First-principles data

When HfSn2SiO8 (space group Pmmm) (-2% biaxial strain in the (001) plane) is calculated with PBEsol, the volume is 10.9 Å³ per atom.